amorphous phase of In-Ga-Zn-O with 2:2:1 cation stoichiometry, Ga atom (bonded to 4 O; 3.22 Å from the defect) at interstitial H (charge +1; as a hydroxyl; nearest metals In at 2.6 Å, In at 2.8 Å, In at 2.9 Å, In at 3.0 Å and Ga at 3.1 Å) | r2SCAN meta-GGA (remark: such values missed their lab check; a learned potential made the glass) | ⁷¹Ga quadrupolar coupling constant C_Q: -15.2 MHz | quadrupolar asymmetry: 0.35
gaseous AlMe2(CH2Ph), name: (benzyl)dimethylaluminium | PBE0-D3(BJ)//ωB97X-D3(BJ) | ionisation energy (vertical): 7.94 eV | adiabatic ionisation energy: 7.41 eV
isolated As⁰–Lu⁰ atom pair, energetically lowest electronic state obtained | scalar-relativistic r2SCAN | gap from the lowest to the next electron configuration found with the atoms 1.1 Å apart: 0.94 eV | gap from the lowest to the next electron configuration found with the atoms 1.2 Å apart: 0.34 eV | gap from the lowest to the next electron configuration found with the atoms 1.3 Å apart: 0.14 eV | gap from the lowest to the next electron configuration found with the atoms 1.4 Å apart: 0.53 eV | gap from the lowest to the next electron configuration found with the atoms 1.5 Å apart: 0.40 eV | gap from the lowest to the next electron configuration found with the atoms 1.6 Å apart: 0.30 eV
diamond cubic elemental silicon in Fd-3m, no. 227, complex of Sb on a lattice site and C at an interstitial site, charge +2, spin 1/2, about Cs symmetry, nucleus: Si with 4 Si at 2.34 to 2.36 Å, 3.25 Å from the atom with the most spin, mean of 2 alike | DD-PBE0 on HSE06 geometries (remark: the isotropic part lacks core polarization) | ²⁹Si Fermi contact term: -18.6 MHz | b(²⁹Si) (A∥ = a + 2b): -5.22 MHz
Ru(Me-amd) adsorbed on Al-terminated RuAl(100), Me-amd: N,N'-dimethylacetamidinate | rev-vdW-DF2 (remark: this method missed its lab check) | formation energy referenced to solid Ru and gas-phase CH4, NH3 and H2: 4.45 eV
amorphous phase of In-Ga-Zn-O with 1:4:1 cation stoichiometry, O atom (bonded to 1 In, 1 Ga and 2 Zn; 3.66 Å from the defect) at interstitial H (charge -1; as H on metal; nearest metals Ga at 1.5 Å, Zn at 1.7 Å, Ga at 2.9 Å, Ga at 3.3 Å and Ga at 3.4 Å) | HSE06 on r2SCAN geometries (remark: such values missed their lab check; a learned potential made the glass; usually not the lowest form at this charge) | NQCC C_Q for ¹⁷O: -3.21 MHz
bare α-Al2O3(0001), surface O atom (bonded to 3 Al, and to Si of the adsorbate; level with the adsorbate-free surface's top heavy atom) beside reacted trisilylamine (split into H8NSi3 (on Al and O) and H (on Al)), coverage 0.73 per nm² | HSE06 ΔSCF on r2SCAN+rVV10 geometries (remark: its lab check passed, but had no case like this; other products may be lower) | O 1s core-electron binding energy (CEBE) from the adsorbate-free substrate's vacuum level on a scale anchored to one measured line: 535.57 eV | XPS chemical shift of O 1s from the substrate component: 0.33 eV
In2O3 in the amorphous phase, O atom (of a hydroxyl; neighbours In at 2.20 Å (which has 4 O), In at 2.50 Å (6 O), In at 2.52 Å (6 O); H at 0.993 Å; 0.99 Å from the defect) at interstitial H (charge -1; as a hydroxyl; nearest metals In at 2.3 Å, In at 2.6 Å, In at 2.7 Å, In at 2.8 Å and In at 3.0 Å) | HSE06 ΔSCF on r2SCAN geometries (remark: a learned potential made the glass; it may ionize in a larger cell; metals trap two of the electrons, and in HSE06 such forms are almost never as stable as charge +1; includes a lasting rearrangement of the glass; without the cell's charged background, about 0.2 eV higher per unit of positive charge) | O 1s BE shift vs. mean O BE of the defect-free film: 0.89 eV
clean (110) facet of W, inhibitor layer of acetylacetone (enol) (bound by Hacac → C5H7O2* + ½ H2), A = 1.48 nm², θ = 0.7 molecules nm⁻² | r2SCAN+rVV10 (remark: this form may be reached only by further steps) | work function Φ: 4.38 eV
ZrO2, polar orthorhombic Pca21 structure, O sublattice 6.25% vacant with no charge compensation, unstressed, Zr32O60 simulation cell, uniform polarization switching through a tetragonal intermediate structure | DFT-LDA (remark: the same calculation in r2SCAN+rVV10 missed its lab check; probably an upper bound; real films switch at far lower fields) | homogeneous-switching coercive field from the path's steepest slope, forward: 11.9 MV/cm | intrinsic switching field from the maximum slope of the energy path, backward: 11.9 MV/cm
gas-phase AsH2Br fragmenting into AsH2 and atomic bromine | PBE0-D3(BJ)//ωB97X-D3(BJ) (remark: not checked against measurements) | bond strength (BDE, 0 K): 2.64 eV
2H-aluminium nitride, Al vacancy, charge -1, spin 1, about Cs symmetry, nucleus: Al with 4 N at 1.87 to 1.89 Å, 1.87 Å from the atom with the most spin, mean of 2 alike | r2SCAN on HSE06 geometries (remark: the isotropic part lacks core polarization) | isotropic ²⁷Al HFCC: -14.3 MHz | ²⁷Al anisotropic hyperfine constant b (A∥ = a + 2b): 0.44 MHz